(100)-oriented rock-salt thorium(IV) carbide surface / RPBE / energy of oxygen adsorption with the revised Perdew–Burke–Ernzerhof (RPBE) functional -1.13 eV
MgBe₂Te₃ (space group Cc) / HSE06 / calculated direct gap Eg^dir 3.13 eV / calculated Eg (with SOC) 2.50 eV
zircon-type ScAsO4 (space group I41/amd) / HSE06 (remark: without LO-TO splitting) / ω_max(Γ) 930 1/cm
HoRh6GeSi3 (space group P-6m2) / r2SCAN / cell volume per atom 15 Å3/atom
Er₅Pt₂Bi (space group I4/mcm) / r²SCAN+rVV10 / contribution of {001} to the surface area of the equilibrium crystal shape (ECS) 19 %
(100)-oriented PdAsS surface (space group P2₁3) / r2SCAN / adsorption energy E_ads of C at the r2SCAN level 3.832 eV / E_ads of CH₃ (r2SCAN) 0.37 eV / difference in adsorption energy (C minus CH₃) at the r2SCAN level 3.46 eV
Sc₄SeS₃ (space group Cmmm), Be interstitial / r2SCAN / binding energy for single-Be insertion -3.28 eV / relaxation volume of one Be interstitial 9.8 Å³ / Δμ_tot of the cell upon incorporation of a single Be atom 0.00 Bohr magnetons
In₃AlN₄ (space group Pmn2₁) / G0W0@r²SCAN (with r²SCAN's spin-orbit coupling added) / calculated G0W0+SOC direct band gap 1.75 eV / calculated direct QP gap minus fundamental QP gap (G_0W_0, SOC included) 0.00 eV
Li₃SbS₄ (lithium tetrathioantimonate) (space group Pmn2₁) / r2SCAN / ρ 2.56 g cm⁻³ / energy relative to competing phases -29 meV atom⁻¹ / crystal binding energy relative to isolated atoms 3.37 eV/atom
CuHg2AlTe4 (space group I-42m) / r2SCAN / cell volume per atom 31 Å3/atom
(100)-oriented CaCu₄Sn₂ surface (space group I4/mcm) / r2SCAN / molecular CO₂ adsorption energy (DFT, r2SCAN) -0.66 eV
InNbO₃ (space group C2/m) / HSE06 / magnetic moment 0.0 μB per atom
Zr₄CuO₂ (space group Cmcm) / r²SCAN+rVV10 / cell volume per atom 15 Å3/atom
(100)-oriented olivine-type dicalcium germanate surface / band alignment in G0W0 (on r²SCAN's bands) / G₀W₀ ionization energy (IE) of the lowest-energy facet 6.52 eV / EA (G0W0, most stable surface) -0.02 eV
SmCoGe2 (space group Cmcm), (131) surface / RPBE / energy of nitrogen adsorption with the revised Perdew–Burke–Ernzerhof (RPBE) functional -0.02 eV
CaI₂ (calcium diiodide) (space group P3̄m1) / HSE06+D3 / cell volume per atom 38 Å3/atom
MgBeSn₂P₄ (space group I4̄), Ag-on-Mg substitution / the study of a defect (r²SCAN, along one configuration coordinate) / FWHM of the defect emission band at room temperature 0.21 eV / HR factor of the defect 4.1
BiCu₂O₄ (space group I4₁/a) / r2SCAN / B0 157 GPa
Ti₄GeC₃ MAX phase / r2SCAN / elongation of the equilibrium crystal shape 1.33 / flatness of the Wulff construction 1 / area fraction of the dominant facet family in the Wulff shape 54 % / mean surface energy of the equilibrium morphology 2.32 J/m2 / energy of formation of a 5 nm nanocrystal -0.739 eV/atom / sphericity of the Wulff shape 0.92
Zr₃RhN (space group Cmcm) / r2SCAN / B0 171 GPa
NaMoO₃ (space group P2₁/c) / r²SCAN+U / G-modulus 91 GPa / Young's modulus E 222 GPa
Ti₄InN (space group C2/m) / r2SCAN / formation energy -0.8 eV/atom
SrCa₅O₆ (space group C2/m) / HSE06 / calculated direct gap Eg^dir 5.48 eV / calculated Eg (with SOC) 5.18 eV / ρ 3.70 g cm⁻³ / energy relative to competing phases 18 meV atom⁻¹
beta-lithium metastannate / r2SCAN / formation energy -2.1 eV/atom
Pd2Cu (space group I4/mmm) / r2SCAN / ρ 11.07 g cm⁻³ / energy relative to competing phases 0 meV atom⁻¹ / crystal binding energy relative to isolated atoms 4.11 eV/atom / electronic density of states at the Fermi level N(EF) 0.96 per eV per atom
InGaO₃ II / HSE06 / calculated direct gap Eg^dir 3.58 eV; vs experimental value: InGaO3 (β-Ga2O3 type, C2/m): band gap = 3.3 eV (approximate)
L12 TiCo₃ (space group Pm3̄m) / PBEsol / ρ 8.50 g cm⁻³ / energy relative to competing phases -24 meV atom⁻¹ / electronic density of states at the Fermi level N(EF) 1.28 per eV per atom
GdMnB₄ (space group Pbam) / r2SCAN / ρ 7.18 g cm⁻³ / energy relative to competing phases -36 meV atom⁻¹ / crystal binding energy relative to isolated atoms 5.95 eV/atom / electronic density of states at the Fermi level N(EF) 0.21 per eV per atom
Cs8Cu16ZrV7Se32 (space group P1) / r²SCAN+rVV10 / ρ 5.03 g cm⁻³ / energy relative to competing phases 14 meV atom⁻¹ / crystal binding energy relative to isolated atoms 3.97 eV/atom / electronic density of states at the Fermi level N(EF) 0.27 per eV per atom
Ba₂LuBiO₆ (space group R3̄) / r2SCAN / depth of the electron polaron state below the conduction band minimum 1.13 eV / stabilization energy due to electron self-trapping 0.20 eV
C49 titanium disilicide (space group Cmcm) / r2SCAN / ρ 4.07 g cm⁻³ / energy relative to competing phases -14 meV atom⁻¹ / crystal binding energy relative to isolated atoms 5.21 eV/atom / electronic density of states at the Fermi level N(EF) 0.24 per eV per atom; vs experimental value: density = 3.9 g/cm³ (C49)
Hf₃AlC (space group Cmcm), Mg at infinite dilution / r2SCAN / magnesium heat of solution 0.60 eV / solution energy of Mg referenced to its chemical potential at saturation 0.62 eV / ΔV_rel(Mg) 4.3 Å³